Calculated properties

| Crystal | Symmetry | System | Theory | E_surf [J/m^2] |
|---|---|---|---|---|
| orthorhombic CsCuSe (100) | Cmcm | 10.9 Å film | PET-MAD-S 1.6 (machine-learned potential) | 0.3 |